First-principles data

formula; space group; system; method; result
Al2Ti5C3 MAX phase; -; Hf atom occupying a Ti lattice site (Hf(Ti)) (site 1 of 3), 1 out of 20; PET-OMat-S (machine-learned potential); substitution energy E_sub 0.20 eV
Sn3PbSe4; Pm-3m; neutral Pb-on-Se antisite (next to 6 Sn), 32-atom cell, from the pure elements; r2SCAN meta-GGA; formation energy E_f 2.02 eV